Computed values

Within DFT (r2SCAN), Sr₂HfGeO₆ (Fm3̄m) is found to have a magnetic moment of 0.00 μB per atom.

Within r2SCAN+rVV10, Tl₂Ag₂TeS (Pmc2₁) is found to have a magnetic moment of 0.00 μB per atom.